First-principles data

r2SCAN gives the (100) surface plane of CsCl-type TiRe an E_surf of 3.0 J m-2.
r2SCAN predicts that Ti5C3O2 [R-3m] has an E_form of -1.8 eV/atom.
r2SCAN predicts that NaLaO(SO₄) [P2₁/c] has an E_form of -2.5 eV/atom.
r2SCAN predicts that FeCo2Si3 [P212121] has an E_form of -0.4 eV/atom.